According to PBEsol, Ag4AuCuSn2 [Amm2] (on the lattice of Ni4AuCuSn2) has a N(E) within ~0.2 eV of EF of 0.227 states/eV per atom.
According to optB88-vdW, ScB3N4 [Imm2, no. 44] has a N(E) within ~0.2 eV of EF of 0.176 states/eV per atom.
According to PBE, YAlS3 [Pm-3m] (at 2.5 GPa) has a N(E) within ~0.2 eV of EF of 0.108 states/eV per atom.
At the rev-vdW-DF2 level, Al2PI [P-6m2] shows a N(E) within ~0.2 eV of EF of 0.370 states/eV per atom.
According to PBEsol, Li3SbTe4 [Pm-3m, no. 221] (remark: doubtful) has a N(E) within ~0.2 eV of EF of 0.582 states/eV per atom.
At the r²SCAN level, the Pt-Cu-Al compound PtCuAl2 [P-3m1, no. 164] shows a N(E) within ~0.2 eV of EF of 0.383 states/eV per atom and a mean Fermi speed of 8.995 10⁵ m/s.
At the PBEsol level, the scandium bismuth iron oxide ScBiFe2O6 [R3, no. 146] (+4.5% (0001) biaxial strain) (remark: doubtful: the run may have ended in a false, metastable or unconverged electronic or spin state) shows a N(E) within ~0.2 eV of EF of 0.527 states/eV per atom, a degree of spin polarisation around EF of -31.31 %, a largest local magnetic moment (spin contribution) of 3.764 μB, a strain energy Es of 50.22 meV per atom and a mean biaxial stress (tension positive) of 7.814 GPa.
At the PBEsol level, Re [P63/mmc, no. 194] (uniaxial strain ∥ [0001]: +3%) shows a N(E) within ~0.2 eV of EF of 0.680 states/eV per atom, a mean Fermi speed of 5.806 10⁵ m/s, a strain energy Es of 23.22 meV per atom and a uniaxial tensile stress (negative in compression) of 17.16 GPa.